[transition-state theory on r2SCAN+rVV10] amorphous SiO2 film surface with an areal OH density of 4.1/nm², reaction O-[C3H9Si]* + HfI4 → O-HfI3* + [C3H9Si]I at a full inhibitor layer of (dimethylamino)trimethylsilane (bound by SiMe3(NMe2) + H* → SiC3H9* + C2H7N; 2.8 per nm²), less one molecule per cell,, 1.45 nm² cell, gas at 10 Pa (remark: not checked against measurements; an unconfirmed saddle; one patch of a glass that a learned potential made; the slab has a lower form; with estimated vibrations): log10 of the site-normalised net rate (s⁻¹) at 150 °C, parallel reactions not considered = -19.6, log10 of the site-normalised net rate (s⁻¹) at 250 °C, parallel reactions not considered = -16.1, log10 of the site-normalised net rate (s⁻¹) at 350 °C, parallel reactions not considered = -13.7
[transition-state theory on optB88-vdW//r2SCAN+rVV10] bare Ru(0001), reaction Hf(MeCp)2Me(OMe) → Hf(MeCp)2(OMe)* + Me* (Hf(MeCp)2Me(OMe) = methoxo(methyl)bis(methylcyclopentadienyl)hafnium) at a full inhibitor layer of acetic acid (bound by AcOH → C2H3O2* + ½ H2; 7.6 per nm²), less one molecule per cell,, 1.57 nm² cell, gas at 10 Pa (remark: not checked against measurements; a surface atom is drawn up, over an unknown barrier; from a constrained structure, not a true saddle; the final products' energy is unknown; the inhibitors move aside, over an unknown barrier; with estimated vibrations): log10 of the site-normalised net rate (s⁻¹) at 150 °C, parallel reactions not considered = -46.2, log10 of the site-normalised net rate (s⁻¹) at 250 °C, parallel reactions not considered = -38.2, log10 of the site-normalised net rate (s⁻¹) at 350 °C, parallel reactions not considered = -32.8
[transition-state theory on HSE06-D3(BJ)//r2SCAN+rVV10] β-Si3N4(0001) surface terminated with 6.0 OH nm⁻² and 6.0 NH nm⁻², reaction O-H* + MoCp2H2 → O-MoH(C5H5)2* + H2 (MoCp2H2 = bis(cyclopentadienyl)dihydridomolybdenum), 1.50 nm² cell, gas at 10 Pa (remark: r2SCAN+rVV10 missed its lab check on sticking probabilities; the slab has a lower form; with estimated vibrations): log10 of the site-normalised net rate (s⁻¹) at 150 °C, parallel reactions not considered = -11.0, log10 of the site-normalised net rate (s⁻¹) at 250 °C, parallel reactions not considered = -8.9, log10 of the site-normalised net rate (s⁻¹) at 350 °C, parallel reactions not considered = -7.5, log10 of the site-normalised net rate (s⁻¹) at 450 °C, parallel reactions not considered = -6.4
[transition-state theory on optB88-vdW//r2SCAN+rVV10] bare W(110), reaction MoO2Cl2 → MoOCl2* + O* at a full inhibitor layer of pyridine (bound by pyridine → C5H4N* + ½ H2; 4.7 per nm²), less one molecule per cell,, 1.48 nm² cell, gas at 10 Pa (remark: not checked against measurements; from a constrained structure, not a true saddle; its electronic state is in doubt; the inhibitors move aside, over an unknown barrier; the rate leaves out the wait in a deeper state, so may be far too fast; the top may be a constrained point on the way into the layer; with estimated vibrations): log10 of the site-normalised net rate (s⁻¹) at 250 °C, parallel reactions not considered = 4.2, log10 of the site-normalised net rate (s⁻¹) at 400 °C, parallel reactions not considered = 4.2, log10 of the site-normalised net rate (s⁻¹) at 550 °C, parallel reactions not considered = 4.1
[transition-state theory on r2SCAN+rVV10] amorphous HfO2 film surface with an areal OH density of 6.7/nm², reaction HfCp(NMe2)3 → Hf(C5H5)(NMe2)2* + NMe2* (HfCp(NMe2)3 = (cyclopentadienyl)tris(dimethylamido)hafnium), 1.19 nm² cell, gas at 10 Pa (remark: this method missed its lab check on sticking probabilities; a higher saddle may lie on the way; includes a rearrangement of the surface; no saddle was found; one patch of a glass that a learned potential made; the path is probably at a poor site; the product can fall back, so it assumes a further step that takes 1 s; with estimated vibrations): log10 of the site-normalised net rate (s⁻¹) at 150 °C, parallel reactions not considered = -3.7, log10 of the site-normalised net rate (s⁻¹) at 250 °C, parallel reactions not considered = -6.6, log10 of the site-normalised net rate (s⁻¹) at 350 °C, parallel reactions not considered = -8.8, log10 of the site-normalised net rate (s⁻¹) at 450 °C, parallel reactions not considered = -10.4
[transition-state theory on HSE06-D3(BJ)//r2SCAN+rVV10] amorphous Al2O3 with 7.2 OH per nm², reaction O-H* + MoO2Cl2 → O-MoO2Cl* + HCl at a full inhibitor layer of ethanethiol (bound by EtSH + OH* → C2H5S* + H2O; 4.5 per nm²), less one molecule per cell,, 1.11 nm² cell, gas at 10 Pa (remark: not checked against measurements; one patch of a glass that a learned potential made; the slab has a lower form; with estimated vibrations): log10 of the site-normalised net rate (s⁻¹) at 250 °C, parallel reactions not considered = 4.2, log10 of the site-normalised net rate (s⁻¹) at 400 °C, parallel reactions not considered = 3.9, log10 of the site-normalised net rate (s⁻¹) at 550 °C, parallel reactions not considered = 3.3